| Formula | Space group | Theory | Result |
|---|---|---|---|
| CCdTi₂ | No. 166 | WC | average DOS within approximately ±0.4 eV of the Fermi level 0.550 states/eV per atom |
| Pt₄SnU | No. 216 | DFT-LDA | average DOS within approximately ±0.4 eV of the Fermi level 1.528 states/eV per atom; spin polarization around the Fermi energy 63.24 %; maximum site-projected spin moment 1.829 μ_B |